AlW₂(001) surface in Fmmm, d_slab = 13.1 Å by DFT (PBEsol) -> mean distance to the closest neighbouring atom 2.649 Å, z_max − z_min of the slab's atomic positions 10.76 Å, minimum atomic pair distance r_min 2.629 Å
coloradoite (mercury telluride), (110) face, d_slab = 11.7 Å by DFT (PBE) -> mean distance to the closest neighbouring atom 2.829 Å, z_max − z_min of the slab's atomic positions 9.807 Å, minimum atomic pair distance r_min 2.806 Å
RuCoSi₂(100) surface in P2₁, d_slab = 9.1 Å by DFT (PBEsol) -> mean distance to the closest neighbouring atom 2.307 Å, z_max − z_min of the slab's atomic positions 7.960 Å, minimum atomic pair distance r_min 2.287 Å
TiTaCAl(112̄0) surface in R3m, d_slab = 9.2 Å by DFT (PBE) -> mean distance to the closest neighbouring atom 2.272 Å, z_max − z_min of the slab's atomic positions 7.657 Å, minimum atomic pair distance r_min 2.033 Å
Cu₂Al₃(001) surface in Immm, d_slab = 13.9 Å by DFT (PBEsol) -> mean distance to the closest neighbouring atom 2.627 Å, z_max − z_min of the slab's atomic positions 12.44 Å, minimum atomic pair distance r_min 2.599 Å
CoF3 in R-3c, (10-10) surface, 7.4 Å film by DFT (PBE) (remark: not the ground state) -> mean distance to the closest neighbouring atom 1.828 Å, z_max − z_min of the slab's atomic positions 8.304 Å, minimum atomic pair distance r_min 1.733 Å
CuPt-ordered Ga2AsSb in R3m, (11-20) surface, 4.2 Å film by DFT (PBEsol) -> mean distance to the closest neighbouring atom 2.458 Å, z_max − z_min of the slab's atomic positions 2.893 Å, minimum atomic pair distance r_min 2.402 Å
ordered Sc₀.₅Al₀.₅N(112̄0) surface in R3̄m, d_slab = 6.1 Å by DFT (PBEsol) -> mean distance to the closest neighbouring atom 1.937 Å, z_max − z_min of the slab's atomic positions 4.670 Å, minimum atomic pair distance r_min 1.889 Å
MoO3-II in P21/m, sheet, 3 layers by rev-vdW-DF2 -> mean distance to the closest neighbouring atom 1.769 Å, separation of the outermost nuclei along the surface normal 20.61 Å, mean interlayer spacing ⟨d⟩ 7.155 Å
SiC in Cm, (010) surface, 4.2 Å film by DFT (PBE) -> mean distance to the closest neighbouring atom 1.682 Å, z_max − z_min of the slab's atomic positions 2.962 Å, minimum atomic pair distance r_min 1.412 Å
AuSbTe₂(112̄0) surface in R3m, d_slab = 4.1 Å by DFT (PBE) -> mean distance to the closest neighbouring atom 2.702 Å, z_max − z_min of the slab's atomic positions 2.513 Å, minimum atomic pair distance r_min 2.656 Å
VMoN₂(101̄0) surface in P3̄m1, d_slab = 7.2 Å by DFT (PBEsol) -> mean distance to the closest neighbouring atom 2.015 Å, z_max − z_min of the slab's atomic positions 6.058 Å, minimum atomic pair distance r_min 1.957 Å
Li₂IrGa(110) surface in F4̄3m, d_slab = 6.3 Å by DFT (PBEsol) -> mean distance to the closest neighbouring atom 2.494 Å, z_max − z_min of the slab's atomic positions 5.352 Å, minimum atomic pair distance r_min 2.425 Å
CoCuAl(110) surface in F4̄3m, d_slab = 3.9 Å by DFT (PBEsol) -> mean distance to the closest neighbouring atom 2.366 Å, z_max − z_min of the slab's atomic positions 2.636 Å, minimum atomic pair distance r_min 2.357 Å
BiSbIBr₅, isolated sheet by DFT (PBE) -> mean distance to the closest neighbouring atom 2.879 Å, separation of the outermost nuclei along the surface normal 3.555 Å, lattice parameter a 7.304 Å, unit-cell edge length b 7.408 Å, mean separation ⟨d⟩ between iodine and its 2 closest neighbors 3.069 Å, mean separation ⟨d⟩ between bromine and its 2 closest neighbors 2.883 Å
IrPtGeSi in Pmc21, (010) surface, 6.1 Å film by DFT (PBEsol) -> mean distance to the closest neighbouring atom 2.361 Å, z_max − z_min of the slab's atomic positions 4.752 Å, minimum atomic pair distance r_min 2.296 Å
TiMo(100) surface in Cmmm, d_slab = 6.3 Å by DFT (PBE) -> mean distance to the closest neighbouring atom 2.583 Å, z_max − z_min of the slab's atomic positions 4.659 Å, minimum atomic pair distance r_min 2.581 Å
HfVSi(100) surface in P4/nmm, d_slab = 3.6 Å by r2SCAN meta-GGA -> mean distance to the closest neighbouring atom 2.523 Å, z_max − z_min of the slab's atomic positions 1.963 Å, minimum atomic pair distance r_min 2.471 Å
AlN (aluminum nitride), (112̄0) face, d_slab = 11.0 Å by DFT (PBE) -> mean distance to the closest neighbouring atom 1.866 Å, z_max − z_min of the slab's atomic positions 9.401 Å, minimum atomic pair distance r_min 1.802 Å
AlFe in Pm-3m, (110) surface, 8.0 Å film by DFT (PBEsol) -> mean distance to the closest neighbouring atom 2.485 Å, z_max − z_min of the slab's atomic positions 6.564 Å, minimum atomic pair distance r_min 2.470 Å
Ga2Al3Sb5 in Imm2, (100) surface, 8.7 Å film by r2SCAN meta-GGA -> mean distance to the closest neighbouring atom 2.652 Å, z_max − z_min of the slab's atomic positions 7.136 Å, minimum atomic pair distance r_min 2.631 Å
TiPdSi₂(010) surface in P2₁/m, d_slab = 7.0 Å by DFT (PBEsol) -> mean distance to the closest neighbouring atom 2.414 Å, z_max − z_min of the slab's atomic positions 5.660 Å, minimum atomic pair distance r_min 2.315 Å
1T-PtSSe, isolated sheet, 3 monolayers by PBE+D3(BJ) -> mean distance to the closest neighbouring atom 2.449 Å, separation of the outermost nuclei along the surface normal 12.13 Å, mean interlayer spacing ⟨d⟩ 4.796 Å
NbP (niobium phosphide) in I4₁md, (110) face, d_slab = 12.9 Å by DFT (PBEsol) -> mean distance to the closest neighbouring atom 2.476 Å, z_max − z_min of the slab's atomic positions 11.81 Å, minimum atomic pair distance r_min 2.377 Å